Computed values

crystal	space group	case	theory	result
Co2Ni3Si10	Immm	+2% biaxial strain in (001), no Poisson relaxation	GGA-PBEsol	mean nearest-neighbour (NN) spacing 2.312 angstrom; shortest Ni–neighbor distance in the first coordination shell 2.325 angstrom; distance from Ni to its farthest first-shell neighbor 2.382 angstrom
SnPtS4	-	2D sheet, isotropic in-plane strain of +2%	GGA-PBE	mean nearest-neighbour (NN) spacing 2.451 angstrom; thickness d from the bottommost to the topmost atom 2.746 angstrom; shortest S–neighbor distance in the first coordination shell 2.414 angstrom; distance from S to its farthest first-shell neighbor 2.614 angstrom
TiSi7C8	P3m1	-4.5% biaxial strain in the (0001) plane, other dimensions held	DFT-LDA	mean nearest-neighbour (NN) spacing 1.825 angstrom; shortest Ti–neighbor distance in the first coordination shell 1.921 angstrom; distance from Ti to its farthest first-shell neighbor 2.011 angstrom
Rb2HfCl6	Fm-3m	lattice parameters set to Cs2HfCl6 values	GGA-PBE	mean nearest-neighbour (NN) spacing 2.762 angstrom; ⟨dNN⟩ (Rb site, 12-fold coordination) 3.798 angstrom
monoclinic ZrO2	P2_1/c	applied [010]–[001] shear of +3.6%	GGA-PBE	mean nearest-neighbour (NN) spacing 2.089 angstrom; shortest Zr–neighbor distance in the first coordination shell 2.053 angstrom; distance from Zr to its farthest first-shell neighbor 2.362 angstrom
Pb3TeO6	Cmcm	lattice parameters set to Pb3SeO6 values	rev-vdW-DF2	mean nearest-neighbour (NN) spacing 2.072 angstrom; ⟨dNN⟩ (Te site, 4-fold coordination) 1.853 angstrom
In3GaSe3S	P3m1	+2% biaxial strain in the (0001) plane, other dimensions held	r²SCAN+D3(BJ)	mean nearest-neighbour (NN) spacing 2.589 angstrom; shortest In–neighbor distance in the first coordination shell 2.552 angstrom; distance from In to its farthest first-shell neighbor 2.797 angstrom
ZrNb3O8	Pmmm	lattice parameters set to ZrHf3O8 values	GGA-PBEsol	mean nearest-neighbour (NN) spacing 2.055 angstrom; ⟨dNN⟩ (Nb site, 6-fold coordination) 2.076 angstrom
ordered Ga0.5Al0.5N	R-3m	lattice parameters set to ScAlN2 values	GGA-PBEsol	mean nearest-neighbour (NN) spacing 2.126 angstrom; ⟨dNN⟩ (Ga site, 6-fold coordination) 2.162 angstrom
MoReS4	-	2D sheet, isotropic in-plane strain of +1.2%	GGA-PBE	mean nearest-neighbour (NN) spacing 2.397 angstrom; thickness d from the bottommost to the topmost atom 3.216 angstrom; shortest Mo–neighbor distance in the first coordination shell 2.407 angstrom; distance from Mo to its farthest first-shell neighbor 2.472 angstrom
Ta2VTiSi4	Pmm2	applied [010]–[001] shear of +6.75%	r²SCAN	mean nearest-neighbour (NN) spacing 2.539 angstrom; shortest V–neighbor distance in the first coordination shell 2.485 angstrom; distance from V to its farthest first-shell neighbor 3.061 angstrom
BiRu2AsO6	R3	+1% biaxial strain in (0001), no Poisson relaxation	GGA-PBEsol	mean nearest-neighbour (NN) spacing 2.035 angstrom; shortest As–neighbor distance in the first coordination shell 1.988 angstrom; distance from As to its farthest first-shell neighbor 1.988 angstrom